HSE run on Ir1 Li1 O6 Pb2 in No. 146, In replacing Pb (site 2 of 2), 1 out of 8 finished: density of states within about 0.4 eV of the Fermi level = 0.337 states/eV per atom
HSEsol run on Co1 Cr1 Ge1 in No. 194 finished: density of states within about 0.4 eV of the Fermi level = 0.391 states/eV per atom, spin polarisation near the Fermi level = 15.22 %, largest spin moment on one atom = 3.129 μB
HSE run on In2 Pd1 Rh1 in No. 123, neutral interstitial C, 32-atom supercell finished: density of states within about 0.4 eV of the Fermi level = 0.319 states/eV per atom
TM run on Ir1 Ru2 Sc3 in No. 123, neutral Ru on the Sc site (next to 4 Ir and 4 Ru), 24-atom supercell finished: density of states within about 0.4 eV of the Fermi level = 0.632 states/eV per atom
r²SCAN run on C1 N4 Y5 in No. 166, neutral Y vacancy (site 1 of 3), 30-atom supercell finished: density of states within about 0.4 eV of the Fermi level = 0.552 states/eV per atom
GGA-PBEsol run on ScRh4In3 in C2/m finished: density of states within about 0.4 eV of the Fermi level = 0.459 states/eV per atom
r²SCAN run on Ag3 Au1 Ti4 Zn8 in No. 139 finished: density of states within about 0.4 eV of the Fermi level = 0.866 states/eV per atom
HISS run on Al3 La3 Rh1 Sn2 in No. 157, Ge replacing Sn, 1 out of 6 finished: density of states within about 0.4 eV of the Fermi level = 0.282 states/eV per atom
r²SCAN+rVV10 run on Mo1 Ni8 in No. 139 finished: density of states within about 0.4 eV of the Fermi level = 1.216 states/eV per atom
vdW-DF3-opt2 run on As1 Ga4 N2 P1 in No. 6 finished: density of states within about 0.4 eV of the Fermi level = 0.098 states/eV per atom
GGA-PBEsol run on Ca2N in R-3m, P substituting for N, 1 in 16 finished: density of states within about 0.4 eV of the Fermi level = 0.323 states/eV per atom
DFT-LDA run on Bi1 Mg14 Nb1 in No. 187, neutral Mg vacancy (next to 12 Mg), 48-atom supercell finished: density of states within about 0.4 eV of the Fermi level = 0.498 states/eV per atom
DFT-LDA run on Ba2MgGa7 in P-4m2 finished: density of states within about 0.4 eV of the Fermi level = 0.311 states/eV per atom
HSE run on Ge1 Hf1 Ti1 in No. 129, neutral interstitial O, 24-atom supercell finished: density of states within about 0.4 eV of the Fermi level = 0.495 states/eV per atom
SOGGA11 run on MgCrO3 in R-3 finished: density of states within about 0.4 eV of the Fermi level = 0.514 states/eV per atom, spin polarisation near the Fermi level = 99.98 %, largest spin moment on one atom = 1.980 μB
TM run on C1 N5 Ta2 W4 in No. 156, neutral N vacancy (site 5 of 5), 48-atom supercell finished: density of states within about 0.4 eV of the Fermi level = 0.384 states/eV per atom
GGA-PBEsol run on Mg5 Pt1 Rh2 in No. 55, Co replacing Pt, 1 out of 4 finished: density of states within about 0.4 eV of the Fermi level = 0.433 states/eV per atom
GGA-PBEsol run on Ta10Ga6C in P-31m, Si substituting for Ga, 1 in 12 finished: density of states within about 0.4 eV of the Fermi level = 0.430 states/eV per atom
r²SCAN-L run on Ir in I4/mmm finished: density of states within about 0.4 eV of the Fermi level = 0.989 states/eV per atom
r²SCAN run on Cu1 Ga1 Si2 Sr1 in No. 119, neutral interstitial C, 25-atom supercell finished: density of states within about 0.4 eV of the Fermi level = 0.268 states/eV per atom
GGA-PBEsol run on Co1 Ni1 Sn1 Zr1 in No. 216, Pd replacing Co, 1 out of 8 finished: density of states within about 0.4 eV of the Fermi level = 0.861 states/eV per atom, spin polarisation near the Fermi level = 0.59 %, net spin moment of the cell = 0.101 μB, largest spin moment on one atom = 0.436 μB
GGA-PBEsol run on ordered Hf4.5Ti0.5In in No. 123 finished: density of states within about 0.4 eV of the Fermi level = 1.051 states/eV per atom
HSE run on Au2 Ca4 Ge1 in No. 166, Na replacing Ca (5-fold site), doped with 25% sodium (remark: doubtful: the average over energy may be far from the value at the Fermi level itself, and can even change the other way) finished: density of states within about 0.4 eV of the Fermi level = 0.319 states/eV per atom
OFR2 run on Ru7 Si6 Zr4 in No. 229, Ti replacing Zr, 1 out of 8 finished: density of states within about 0.4 eV of the Fermi level = 0.647 states/eV per atom
HSE run on Cu3 Pt1 Zn4 in No. 51, neutral Zn vacancy (site 1 of 2), 32-atom supercell finished: density of states within about 0.4 eV of the Fermi level = 0.242 states/eV per atom
PBEsol+U run on CrB-type NiB, P replacing B, 1 out of 12 finished: density of states within about 0.4 eV of the Fermi level = 0.309 states/eV per atom
GGA-PBEsol run on C6 Nb1 Zr5 in No. 12 finished: density of states within about 0.4 eV of the Fermi level = 0.223 states/eV per atom
MS-PBEl run on ordered Ba0.75Sr0.25Mg2 in No. 160 finished: density of states within about 0.4 eV of the Fermi level = 0.848 states/eV per atom
r²SCAN run on N1 Ti3 Zr1 in No. 221, neutral Zr on the Ti site, 40-atom supercell finished: density of states within about 0.4 eV of the Fermi level = 0.922 states/eV per atom
r²SCAN run on Cr3 Ni1 in No. 223, Zn replacing Ni, 1 out of 8 finished: density of states within about 0.4 eV of the Fermi level = 1.262 states/eV per atom
r²SCAN run on Ag1 Al3 Cu2 In1 in No. 38 finished: density of states within about 0.4 eV of the Fermi level = 0.335 states/eV per atom
HSE12 run on Ti6Bi2N in P-3m1, neutral Bi interstitial, 27-atom cell finished: density of states within about 0.4 eV of the Fermi level = 0.481 states/eV per atom